{"formula": "CoCu2", "sg": "I4/mmm, No. 139", "xc": "MACE-MPA-0 (machine-learned potential)", "average volume per atom [Å^3/atom]": 11.6}
{"formula": "BaTi2TlO6", "sg": "Cm, No. 8", "xc": "PBEsol", "average volume per atom [Å^3/atom]": 15.3}
{"formula": "KPtF3", "sg": "Pm-3m, No. 221", "xc": "rSCAN", "average volume per atom [Å^3/atom]": 16.0}
{"formula": "MgAl2P2", "sg": "P63/mmc, No. 194", "xc": "r²SCANh", "average volume per atom [Å^3/atom]": 19.3}
{"formula": "Rb4MoS4", "sg": "P-43m, No. 215", "xc": "r2SCAN", "average volume per atom [Å^3/atom]": 33.1}
{"formula": "stannite-type Cu2CdGeTe4", "xc": "GAM", "average volume per atom [Å^3/atom]": 31.6}
{"formula": "B4NAsSb2", "sg": "Amm2, No. 38", "xc": "vdW-DF2", "average volume per atom [Å^3/atom]": 15.1}
{"formula": "MoCo4Al5", "sg": "P4/mmm, No. 123", "case": "+2.4% biaxial strain in the (001) plane", "xc": "HSE03", "average volume per atom [Å^3/atom]": 12.3}
{"formula": "MoP2", "sg": "Cmc21", "case": "+0.8% biaxial strain in the (001) plane", "xc": "r2SCAN", "average volume per atom [Å^3/atom]": 14.9}
{"formula": "D022-Mn3Ga", "sg": "I4/mmm, No. 139", "xc": "r2SCAN", "remark": "not the ground state", "average volume per atom [Å^3/atom]": 12.9}
{"formula": "SrCu2SnSb2", "sg": "P-3m1, No. 164", "xc": "r²SCAN+SOC", "average volume per atom [Å^3/atom]": 24.8}
{"formula": "AgCuCdSiS4", "sg": "I-4, No. 82", "xc": "r²SCAN0", "remark": "doubtful: the cell isn't fully relaxed", "average volume per atom [Å^3/atom]": 20.6}